Task: estimate the HISS result for Pb₂HgI₂Cl₂ (space group Cm) (remark: doubtful: the cell and its end members may not have kept one structure).
Answer: energy of mixing from HgPb2Cl4 and HgPb2I4 in the C2/m structure 9.160 meV/atom